First-principles data

Calculations on the reaction O-H* + CoCl2(tmeda) → O-CoCl(tmeda)* + HCl (first ligand exchange; tmeda = tetramethylethylenediamine) on low-cristobalite SiO2(101) with 4.9 single silanol groups per square nanometre (1.63 nm² surface cell) with RPBE//r2SCAN+rVV10 (remark: not checked against measurements) yield an adsorption energy before reaction, E(adsorbed) − E(separated) of 0.02 eV, an energy change on going from the separated reactants to the separated products of 0.61 eV, an E(separated products, best site found) − E(separated reactants) of 0.65 eV, an E(adsorbed products) − E(separated reactants), before desorption of 1.08 eV and an energy required to desorb the gaseous product of -0.47 eV.